HCl adsorbed on Co/Si-terminated CoSi(100) precovered with 8.5 Cl per nm², 1.17 nm² cell | r2SCAN+rVV10//rev-vdW-DF2 (remark: the same calculation in rev-vdW-DF2 missed its lab check on clean surfaces; the surface itself rearranges; the slab's lower magnetic state isn't used) | adsorption energy E_ads (negative = bound) -0.23 eV
clean Ru(0001), HfCl4 adsorbed on a full inhibitor layer of hexafluoroacetylacetone (enol) (bound by Hhfac → C5HO2F6* + ½ H2; 2.5 per nm²), less one molecule per cell,, surface cell area 1.57 nm² | r2SCAN+rVV10 | shortest chlorine–ruthenium distance, from the molecule to the surface 2.40 Å | shortest hafnium–ruthenium distance, from the molecule to the surface 2.78 Å | minimum Hf(molecule)–O(inhibitor) distance 2.09 Å | height of the precursor's Hf relative to the undisturbed layer's topmost non-H atom -1.7 Å | net molecular charge in the adsorbed state (Bader partitioning) 0.20 e